Crystal  Symmetry  System  Method  C-site substitutional solution enthalpy of H [eV]  Enthalpy of solution of H substituting for C at the solubility limit [eV]  ΔV per H-for-C substitution [Å^3]
Hf4NbC5  No. 166  H in dilute solid solution  r2SCAN  0.03  0.29  0.9
HfAl4C4  No. 164  H in dilute solid solution  r2SCAN  0.66  0.99  1.4
TiMoC2  R-3m  dilute H solute  r2SCAN  -0.79  -0.56  0.6